Task: estimate the r2SCAN+rVV10 result for the reaction O-AlMeCl* + H → O-AlCl(CH2)* + H2 (hydrogen abstraction by a radical; following O-H* + AlMe2Cl → O-AlMeCl* + CH4; the grafted Al is bonded to one O and one OH of the surface) on α-cristobalite SiO2(101) surface with 4.9 single silanol groups/nm² (lateral cell size 1.63 nm²).
Answer: change in zero-point energy from the adsorbed initial state to the transition state -0.05 eV, zero-point energy of the transition state relative to that of the isolated reactants -0.02 eV and ΔZPVE from isolated reactants to isolated products -0.09 eV